When ZrRhAl2 in Cmcm is calculated with PET-OMat-S (machine-learned potential) (remark: without LO-TO splitting), the highest-frequency Γ mode without LO–TO splitting is 369 cm^-1.
When RbAsS2 in Cc (+2% biaxial strain in the (010) plane) is calculated with PBEsol, the static dielectric constant ε_0 is 8.2.
We ran PBEsol on Cd2Hg4TeS3Se2 in P1, #1 and found that its B_0 is 53 GPa.
When AlBAs2 in P-4m2, #115 (-3% biaxial strain in the (100) plane) is calculated with r2SCAN, the lowest Γ-point phonon frequency excluding acoustic modes (imaginary reported as negative) is 74.95 cm^-1, the κ_l,avg (300 K) is 49.23 W m-1 K-1, the κ_lat ⊥ c at room temperature is 59.31 W m-1 K-1, the c-axis phonon thermal conductivity κ_ph at room temperature is 29.07 W m-1 K-1 and the Tr(κ_L)/3 at room temperature with zero isotopic mass variance is 50.06 W m-1 K-1.
When PtAg5 in P-6m2, #187 is calculated with PBEsol, the C33 is 236.8 GPa, the C44 is 32.72 GPa, the isotropically averaged Drude plasma energy is 7.612 eV, the Drude plasma frequency for light polarized in the basal plane is 8.296 eV, the c-axis unscreened plasma energy is 6.014 eV and the (ρλ)_avg over directions is 9.168 10⁻¹⁶ Ω m².
When Ta2Pd3 in Fmmm, #69 is calculated with PBEsol, the mean atomic volume is 15.6 Å³ per atom.
When InGa2AlN2As2 in Pm, #6 (on the lattice of InGa2AlN2P2) is calculated with HISS, the calculated band gap is 0.00 eV.
We ran LDA on SrPbHf2O6 in Imm2, #44 (remark: doubtful: it includes the strain energy of another functional's geometry) and found that its enthalpy of formation is -3.37 eV per atom.
When Ag2InGaS4 in I-42m, #121 is calculated with PBEsol, the calculated band gap is 0.31 eV.
When thorium(IV) nitride in R-3m, #166 is calculated with HSE06, the calculated smallest valence-to-conduction band gap at the same k-point is 2.841 eV.
When LiGaSTe in Cc, #9 is calculated with PBEsol (remark: doubtful), the electron effective mass is 0.27 m_0.
We ran HSE06 on tin carbide in P3m1, #156 and found that its calculated smallest valence-to-conduction band gap at the same k-point is 1.671 eV.
When PNO in Cc, #9 (+3% biaxial strain in the (001) plane, other dimensions held) is calculated with r2SCAN, the E(ε) − E(0) is 6.295 meV atom⁻¹ and the average in-plane stress (σ_xx + σ_yy)/2 (tensile > 0) is 3.120 GPa.
We ran r2SCAN on Sc2TiGa in P4/mmm, #123 and found that its mean atomic volume is 19.7 Å³ per atom.
We ran PBEsol on Mn2AlB2 MAB phase in Cmmm (+3% biaxial strain in the (001) plane) (remark: without LO-TO splitting) and found that its highest-frequency Γ mode without LO–TO splitting is 846 cm^-1.
When TaRuZnNi in Pmmm, #47 is calculated with r2SCAN, the calculated density is 12.29 g/cc, the average distance from each atom to its closest neighbor is 2.615 Å, the a is 3.392 Å, the b-axis lattice constant is 3.982 Å, the unit cell dimension c is 4.064 Å and the mean bond length between the Zn site and its 12 nearest neighbours is 2.702 Å.